Relaxed structures from a DFT study of a Si vacancy near the interface of HfO2/SiO2 on Si0.75Ge0.25(001) strained to Si

They can include metastable forms and reference structures, such as a clean host or a free molecule. Learned potentials proposed many of the starting structures, and made any amorphous part.

A periodic cell (Ge44H8Hf66O260Si199), relaxed in HSE06:
577
Lattice="10.8885 10.8885 0 -10.8885 10.8885 0 1.0626 -0.3853 38.1647" pbc="T T T"
O -2.582 8.126 0.145
O -8.059 13.646 0.101
O 2.839 13.648 0.095
O -2.579 19.022 0.149
Si -1.423 9.262 0.21
Si -6.857 14.741 0.237
Si 4.039 14.746 0.232
Si -1.418 20.156 0.212
Si 1.583 1.74 0.339
Si 1.987 7.058 0.298
Si -6.831 9.387 0.289
Si 4.059 9.387 0.283
Si 1.593 12.632 0.335
Si 1.992 17.948 0.298
Si -3.694 6.978 0.406
Si -3.689 17.872 0.41
Si -1.765 3.56 0.495
Si -3.404 12.682 0.507
Si 7.486 12.683 0.5
Si -1.764 14.448 0.503
Si 0.234 8.134 1.507
Ge 2.82 10.943 1.549
Si 0.239 19.026 1.508
Si 3.047 5.5 1.644
Ge -5.313 8.176 1.636
Ge 5.577 8.183 1.635
Ge -8.076 10.939 1.552
Si -2.391 10.927 1.644
Si 8.497 10.934 1.644
Si -5.227 13.658 1.624
Si 5.668 13.662 1.618
Si 3.056 16.389 1.642
Ge -2.602 5.377 1.736
Ge -2.594 16.273 1.741
Ge 0.047 2.753 1.77
Ge 0.057 13.641 1.767
Si -1.094 6.775 2.948
Si -6.609 12.254 2.938
Si 4.289 12.262 2.933
Ge 1.531 4.212 3.001
Si -9.386 9.522 2.979
Si 1.505 9.523 2.967
Ge -3.888 9.605 2.976
Ge 7 9.616 2.976
Ge 1.543 15.1 2.998
Si -1.085 17.674 2.956
Si -3.991 4.09 3.143
Si -6.565 6.797 3.112
Si 4.317 6.805 3.105
Si -3.99 14.982 3.137
Si -1.143 1.293 3.18
Si -1.132 12.174 3.17
Ge -2.501 8.136 4.34
Ge -7.978 13.616 4.349
Ge 2.927 13.621 4.35
Ge -2.496 19.044 4.339
Si -2.564 2.715 4.437
Si 0.168 5.504 4.436
Si -7.991 8.194 4.369
Si 2.893 8.203 4.364
Si -5.296 10.922 4.373
Si 5.597 10.938 4.377
Si -2.556 13.598 4.415
Si 0.186 16.394 4.434
Si -5.254 5.468 4.524
Si 5.629 5.475 4.509
Si -10.651 10.844 4.473
Si 0.248 10.838 4.468
Si 1.532 6.861 5.735
Si -1.16 9.5 5.749
Si -3.928 12.25 5.733
Si 1.564 1.368 5.802
Si -1.182 4.099 5.79
Si 4.234 4.104 5.765
Si -3.861 6.82 5.834
Si 7.023 6.834 5.809
Si -6.622 9.541 5.766
Si 9.721 9.519 5.77
Si 4.262 9.561 5.756
Si 1.586 12.252 5.79
Si 6.953 12.258 5.764
Si -1.169 14.98 5.764
Si 4.243 14.988 5.789
Si 1.552 17.738 5.75
Ge 2.863 5.478 7.125
Si 5.636 8.21 7.138
Ge -2.551 10.865 7.098
Ge 8.336 10.886 7.143
Ge -5.295 13.604 7.115
Si 0.208 13.618 7.131
Si -2.498 16.358 7.147
Si 0.184 2.732 7.162
Si -2.497 5.472 7.2
Si -5.254 8.187 7.167
Ge 0.162 8.152 7.172
Si -7.948 10.925 7.156
Si 2.948 10.933 7.173
Ge 5.587 13.604 7.165
Ge 2.887 16.366 7.164
Ge 0.167 19.04 7.161
Si -1.172 1.367 8.53
Si 1.516 4.114 8.537
Si 4.267 6.839 8.472
Si -3.894 9.531 8.545
Ge -9.342 9.57 8.542
Ge 1.545 9.574 8.547
Si -1.143 12.221 8.451
Ge -3.909 15.004 8.505
Si 1.522 14.983 8.544
Ge -3.916 4.115 8.563
Si -6.596 6.818 8.551
Si -1.174 6.812 8.618
Si 6.975 9.531 8.562
Si -6.616 12.259 8.556
Si 4.263 12.257 8.612
Si -1.186 17.685 8.572
Si 5.569 5.491 9.841
Ge -2.518 13.538 9.843
Si 2.928 2.791 9.866
Ge 2.941 8.166 9.939
Si 8.341 8.169 9.923
Si -5.224 10.915 9.898
Si 0.123 10.903 9.91
Si 11.017 10.889 9.916
Si 2.906 13.68 9.93
Si 0.182 16.341 9.925
Si -5.288 5.471 9.959
Si 0.206 5.458 9.966
Ge -7.956 8.18 9.966
Si -2.547 8.204 9.957
Si 5.665 10.905 9.956
Ge 8.335 13.572 9.97
Si 1.548 1.403 11.117
Si 6.918 6.799 11.203
Si 1.499 12.29 11.169
Si -1.214 14.95 11.194
Si -1.206 4.123 11.275
Si 4.297 4.142 11.279
Si -3.929 6.839 11.283
Si 4.337 9.537 11.291
Si 9.66 9.534 11.338
Si -6.524 9.572 11.277
Si -3.88 12.238 11.317
Si 1.517 17.69 11.329
Si 1.578 6.808 11.356
Si -1.217 9.581 11.368
Si 6.979 12.208 11.432
Si 4.274 15.008 11.375
Ge 0.159 2.672 12.519
Ge 2.914 10.972 12.514
Ge -7.889 11.053 12.5
Ge -2.832 16.077 12.515
Ge 0.105 13.575 12.576
Si -5.034 13.828 12.587
Ge -2.585 5.478 12.685
Si 3.026 5.522 12.72
Ge 5.656 8.136 12.716
Ge -5.218 8.207 12.748
Si 0.185 8.191 12.674
Si 2.943 16.445 12.719
Si 0.099 19.011 12.673
Si 8.322 10.82 12.835
Si -2.584 10.929 12.809
Si 5.627 13.614 12.777
Si -9.287 9.597 13.821
Ge 1.555 4.086 13.86
Si 1.587 9.599 13.901
Ge 1.517 14.998 13.903
Si 9.759 12.225 14.039
Si -6.459 12.387 14.007
Si -1.403 17.577 13.952
Si -1.176 6.859 14.059
Si 4.246 12.203 14.075
Si -1.322 12.408 14.124
Si 4.424 6.754 14.24
Si -6.682 6.956 14.193
Si 6.951 15.002 14.159
Ge 6.995 9.414 14.348
Ge -3.874 9.552 14.339
Si 0.562 0.222 15.238
Si 2.693 2.539 15.179
Si 0.008 5.222 15.201
Si 2.598 13.399 15.225
Si -0.068 16.152 15.192
Si -2.196 2.977 15.303
Si 3.265 8.696 15.338
Si -7.671 8.843 15.325
Si -5.848 10.509 15.345
Si 0.435 11.135 15.31
O -3.696 15.236 15.316
Si -5.072 5.783 15.447
Si 5.033 10.38 15.369
Si -2.42 14.162 15.462
O 1.676 1.348 15.644
Si 6.34 5.769 15.572
Si 8.024 7.556 15.602
Si -2.654 7.848 15.623
O 1.489 12.309 15.719
O -1.088 4.109 15.761
O -3.847 6.772 15.875
O -1.115 15.06 15.871
H 0.657 16.909 16.237
H 0.764 5.83 16.314
O 3.084 3.324 16.544
O 8.178 13.086 16.644
O 3.061 14.169 16.575
O 0.283 10.276 16.707
O -2.818 13.194 16.704
O 0.263 21.224 16.653
O 2.459 8.649 16.803
H 5.287 10.793 16.78
H -5.606 10.913 16.76
O 2.423 19.614 16.792
O 5.117 16.305 16.873
O 5.503 5.586 16.967
O -2.004 8.073 17.12
O -2.184 18.703 17.106
Si 1.204 20.318 17.629
Si 1.269 9.378 17.657
O 6.495 14.449 18.03
Si 2.62 3.441 18.085
Si 7.876 13.611 18.143
Si 2.606 14.254 18.121
O 1.091 4.022 18.206
O -0.846 5.925 18.167
O 1.089 14.859 18.242
O -0.801 16.78 18.222
Si 5.386 4.745 18.336
Si -3.035 13.614 18.25
O -4.422 14.442 18.299
Si 5.327 15.537 18.269
Si -1.167 18.347 18.335
O 0.202 19.21 18.259
Si -1.103 7.511 18.356
O 0.322 8.269 18.356
O -1.643 3.478 18.617
O 3.845 4.349 18.683
O -1.642 14.34 18.7
Si -0.371 4.501 18.793
O -9.003 10.329 18.795
O 1.966 10.265 18.817
O 2.683 12.782 18.751
O -8.186 12.869 18.757
O 3.846 15.087 18.779
Si -0.354 15.353 18.847
O -3.379 12.324 19.121
O 7.468 12.407 19.118
O -4.938 5.56 19.453
O 5.931 5.666 19.544
Si 2.064 11.633 19.68
Si -8.834 11.699 19.653
O -1.865 7.756 19.795
O -1.896 18.619 19.789
O 0.565 1.336 20.049
O -4.213 10.045 20.147
O 6.682 10.078 20.13
O 0.56 12.14 20.051
O -0.162 4.71 20.369
Si -3.341 11.397 20.426
Si 7.543 11.442 20.4
O -0.13 15.575 20.419
O -1.751 11.11 20.646
O 9.14 11.16 20.586
Si -4.504 5.176 20.967
O -7.971 11.475 20.995
O 2.923 11.451 21.029
Si -4.501 16.086 21.025
Si -0.493 1.046 21.208
O -3.063 4.523 21.244
Si -0.488 11.903 21.23
O -3.061 15.418 21.266
Si -1.689 7.984 21.392
Si -1.692 18.863 21.384
Hf -4.892 8.777 21.472
Hf 6.012 8.796 21.456
O -5.606 15.041 21.618
O 5.277 15.045 21.601
O -4.509 6.647 21.669
O 6.383 6.658 21.744
O 3.258 5.758 21.84
O -0.525 8.934 21.792
O -3.816 12.08 21.8
O 7.082 12.094 21.795
O 3.245 16.641 21.838
O -0.525 19.822 21.756
Hf -1.17 4.464 21.982
O -6.741 8.22 22.037
Hf -1.172 15.342 22.01
O -0.859 2.414 22.07
O 4.173 8.224 22.058
O -0.853 13.285 22.073
O -1.572 6.566 22.228
O -3.034 8.548 22.214
O 7.861 8.562 22.207
O -1.573 17.456 22.241
O 2.851 3.148 22.327
O 1.573 7.707 22.313
O 2.852 14.03 22.337
O 1.556 18.587 22.314
Si 3.887 4.366 22.368
Si 3.886 15.252 22.36
O 0.16 0.276 22.478
Si 3.03 7.188 22.541
O 0.182 11.161 22.505
Si 3.016 18.071 22.536
O 5.434 10.247 22.739
O -5.482 10.253 22.74
Hf -7.757 11.92 22.91
Hf 3.131 11.919 22.939
O 0.392 4.805 23.31
Hf 0.711 9.229 23.299
O 0.39 15.691 23.329
Hf 0.697 20.12 23.281
O -8.295 9.96 23.432
Hf -3.308 6.629 23.492
O 2.608 9.953 23.452
Hf -3.302 17.527 23.523
Hf -4.313 11.728 23.688
Hf 6.585 11.734 23.684
O -6.006 12.811 23.729
O 4.891 12.814 23.732
O 1.589 1.813 23.875
O 1.589 12.707 23.896
O 3.84 4.59 24.021
O -4.417 5.005 23.99
O 3.842 15.483 24.015
O -4.414 15.892 24.002
Hf -0.45 1.538 24.105
O -2.032 4.861 24.108
Hf -0.449 12.425 24.121
O -2.031 15.757 24.129
O 3.357 7.203 24.213
O -5.01 7.606 24.202
O -2.481 12.869 24.172
O 8.408 12.865 24.169
O 3.35 18.098 24.208
Hf 1.841 3.823 24.338
O 5.888 7.605 24.253
Hf -6.45 9.195 24.292
Hf 4.457 9.186 24.294
Hf 1.846 14.714 24.349
O 0.579 7.82 24.825
O 0.583 18.714 24.821
Hf -0.462 6.027 24.894
O -2.157 7.434 24.947
O -0.247 10.603 24.9
O 10.64 10.605 24.887
Hf -0.458 16.92 24.908
O -2.143 18.338 24.967
O -4.667 10.147 25.054
O 6.224 10.156 25.058
Hf 5.043 5.907 25.164
O -7.175 11.203 25.235
O 3.714 11.217 25.236
Hf -3.39 14.489 25.188
Hf 7.501 14.492 25.178
Hf 5.043 16.804 25.152
O 0.116 3.056 25.416
O 0.116 13.946 25.428
O 1.376 5.475 25.621
O 1.38 16.367 25.63
O -4.32 12.558 25.686
O 6.575 12.564 25.689
Hf -6.358 13.067 25.861
Hf 4.539 13.071 25.868
O 2.71 2.998 26.054
O 2.716 13.89 26.062
O -5.307 14.884 26.104
O 5.587 14.893 26.096
Hf 2.158 7.309 26.177
O -7.178 8.768 26.193
O 3.708 8.77 26.191
Hf 2.16 18.201 26.176
O -4.191 6.266 26.49
O 6.707 6.253 26.5
O 3.754 6.02 26.678
O -2.281 9.759 26.684
O 8.612 9.763 26.692
O 3.758 16.91 26.672
O -1.101 5.99 26.769
O -1.097 16.876 26.782
Hf -2.586 7.574 26.945
Hf 10.531 10.425 26.946
Hf -4.063 10.636 26.916
Hf 6.829 10.638 26.919
O 1.458 0.767 27.017
Hf 8.303 7.575 26.961
O 1.282 9.113 27.037
Hf -0.361 10.417 26.954
O 1.456 11.653 27.022
O 1.28 20.002 27.037
O -2.901 3.75 27.073
Hf -7.868 10.464 27.078
Hf 3.02 10.465 27.074
O -2.904 14.631 27.082
O -0.957 1.452 27.204
O -0.961 12.333 27.206
Hf 0.937 2.704 27.32
Hf 0.936 13.59 27.327
O -6.201 11.786 27.511
O 4.694 11.783 27.511
O -4.386 8.818 27.725
O 6.507 8.816 27.726
Hf -4.379 4.912 28.057
Hf -4.376 15.797 28.07
O 1.942 6.892 28.232
O -0.912 7.927 28.182
O 1.946 17.785 28.232
O -0.918 18.811 28.196
O -3.631 12.018 28.345
O 7.261 12.022 28.344
O -0.501 3.907 28.362
O -0.504 14.788 28.37
O 2.241 3.775 28.481
Hf -2.016 13.373 28.546
Hf 8.873 13.38 28.541
O 2.238 14.666 28.485
O -5.983 14.568 28.645
O 4.907 14.564 28.63
Hf 3.38 5.458 28.659
O -2.864 6.167 28.706
Hf 3.378 16.348 28.655
O -2.863 17.05 28.72
Hf -0.932 5.85 28.908
Hf -0.932 16.732 28.918
O -5.671 6.39 29.009
O 5.216 6.391 29.012
O -8.119 9.71 29.04
O 2.771 9.709 29.038
O -0.267 10.319 29.033
O 10.622 10.32 29.026
Hf 0.833 8.501 29.139
Hf 0.83 19.389 29.139
Hf -5.296 12.762 29.364
Hf 5.594 12.765 29.361
O 0.919 1.859 29.519
O 0.92 12.745 29.522
Hf -5.122 8.327 29.553
Hf 5.765 8.328 29.554
O -3.592 14.339 29.575
O 7.296 14.346 29.569
O -5.486 10.478 29.811
O 5.403 10.477 29.81
O -7.161 12.388 30.06
O 3.729 12.39 30.059
O 0.174 6.927 30.274
O 0.182 17.811 30.277
Hf 2.352 2.96 30.363
O -1.623 12.746 30.434
O 9.265 12.75 30.428
Hf 2.354 13.849 30.365
O 2.887 5.096 30.539
O -3.511 8.209 30.535
O 7.377 8.208 30.535
O 2.895 15.983 30.539
Hf -7.28 10.359 30.686
Hf 3.61 10.36 30.685
Hf 0.003 11.361 30.746
Hf 10.889 11.362 30.741
O -1.348 4.637 30.914
O -1.349 15.525 30.919
O 0.9 9.346 31.047
O 0.894 20.235 31.046
O -6.476 8.475 31.059
O 4.411 8.476 31.06
O -5.036 13.37 31.408
O 5.851 13.375 31.403
Hf -2.962 14.114 31.564
Hf 7.926 14.117 31.558
O 1.943 0.832 31.76
O 1.06 3.672 31.825
O 1.947 11.722 31.761
O 1.061 14.564 31.825
Si -0.308 4.481 32.128
Si -3.176 8.396 32.101
Si 7.712 8.396 32.1
Si -0.308 15.371 32.132
O 3.507 3.375 32.222
O -3.819 4.912 32.239
O 3.506 14.263 32.224
O -3.819 15.797 32.246
Hf 0.27 7.851 32.303
Hf 0.27 18.74 32.304
O 2.395 7.201 32.421
O -1.719 7.831 32.358
O -1.01 10.972 32.441
O 9.876 10.975 32.435
O 2.396 18.091 32.421
O -1.719 18.721 32.358
O -3.422 9.939 32.486
O 7.465 9.939 32.482
Hf 2.513 5.175 32.618
Hf 2.515 16.065 32.618
Si -6.063 13.474 32.674
Si 4.828 13.476 32.672
O 0.35 5.797 32.775
O -3.075 12.58 32.798
O 7.811 12.582 32.791
O 0.351 16.687 32.779
O -4.384 7.578 32.913
O 6.506 7.577 32.913
O -7.678 9.828 32.863
O 3.213 9.829 32.864
O -6.643 11.995 33.039
O 4.251 11.995 33.037
O 4.73 5.941 33.103
Hf -6.834 7.942 33.124
Hf 4.053 7.941 33.124
Si -2.477 11.122 33.09
Si 8.409 11.124 33.085
O 4.729 16.83 33.1
O -1.121 3.572 33.235
Si -4.512 5.929 33.247
Si -8.15 11.349 33.15
Si 2.743 11.351 33.151
O -1.118 14.459 33.238
Si 6.377 5.929 33.25
O -5.467 14.186 34.013
O 5.425 14.188 34.01
O 0.293 8.702 34.095
O 0.293 19.592 34.096
O 1.912 0.771 34.463
O 1.916 11.663 34.462
O 2.438 5.188 34.578
O 2.44 16.077 34.578
O -3.705 5.83 34.659
O -2.626 10.94 34.712
O 8.26 10.941 34.707
O -3.705 16.721 34.663
Si -0.911 3.416 34.894
Si -0.91 14.305 34.897
O 3.416 7.595 34.979
O 3.418 18.484 34.979
O 0.615 2.868 35.236
O 0.616 13.758 35.238
O -1.266 4.89 35.435
O -1.631 7.444 35.405
O -2.097 13.371 35.428
O 8.791 13.37 35.426
O -1.266 15.78 35.437
O -1.628 18.335 35.408
O 3.479 2.513 35.493
Si -0.137 8.12 35.526
O 3.481 13.407 35.49
Si -5.786 13.66 35.538
Si 5.105 13.664 35.535
Si -0.135 19.011 35.528
Si 1.947 1.939 35.595
Si -2.408 6.043 35.621
Si 2.438 6.436 35.599
Si 1.951 12.83 35.594
Si -2.406 16.934 35.625
Si 2.44 17.325 35.6
Si -3.088 12.112 35.721
Si 7.799 12.111 35.717
O -4.698 12.438 35.663
O 6.19 12.439 35.661
O 0.933 6.965 35.879
O 0.936 17.856 35.881
O -0.085 9.187 36.78
O -5.458 14.647 36.796
O 5.436 14.652 36.791
O -0.081 20.078 36.782
O 1.862 12.13 37.049
O 1.856 1.241 37.051
O 2.836 5.861 37.069
O -3.032 5.976 37.116
O 2.837 16.75 37.07
O -3.027 16.868 37.121
H -5.117 9.579 37.249
H 5.766 9.573 37.237
O 8.102 11.649 37.223
O -2.785 11.653 37.228
H -0.209 3.615 37.343
H -0.214 14.498 37.347
O -6.881 7.907 37.978
O 4.004 7.907 37.984
